Simulation summary

r2SCAN+U predicts that calcium manganese pyrophosphate (space group #2) has an effective mass of holes at an angle of 10° to [111̄] of 26 mₑ and an effective mass of holes at an angle of 26° to [11̄1] of 43 mₑ. r2SCAN+rVV10 predicts that Cs₃Tl₂NpBr₉ (space group #164) has an in-plane (ab) hole effective mass of 0.74 mₑ and a m_h* along c of 1.2 mₑ. r2SCAN+rVV10 gives Cs3Pr2YSe6 (space group C2/m) an a-axis hole effective mass of 0.61 mₑ, a b-axis hole effective mass of 0.61 mₑ and a hole effective mass perpendicular to the ab plane of 3.6 mₑ. r²SCAN gives Ag3SbS3 (space group P21/c) a hole effective mass m_h* at 2° from [100] of 0.97 mₑ, a b-axis hole effective mass of 1.6 mₑ and a m_h* (2° from c*) of 2.0 mₑ. r²SCAN predicts that CsLiPbF₆ (space group #149) has an in-plane (ab) hole effective mass of 8.3 mₑ and a m_h* along c of 4.6 mₑ. r2SCAN+rVV10 predicts that VTe₄ (space group #124) has an in-plane (ab) hole effective mass of 0.31 mₑ and a m_h* along c of 14 mₑ. r²SCAN predicts that RbGaPH (space group #156) has an in-plane (ab) hole effective mass of 0.75 mₑ and a m_h* along c of 0.77 mₑ. r²SCAN gives Mg₂HgF₆ (space group #162) an in-plane (ab) hole effective mass of 2.3 mₑ and a m_h* along c of 1.4 mₑ.